crystal	space group	case	functional	formation energy E_f [eV]
WMo₂Se₃Te₃	-	neutral Te antisite on the Se site (next to 3 Mo) in a sheet, 27-atom cell, chemical potentials of the pure elements	DFT (r2SCAN)	0.65
TaNi3	P63/mmc	neutral Ta-on-Ni antisite, 24-atom cell, Ni-rich	DFT-PBEsol	3.38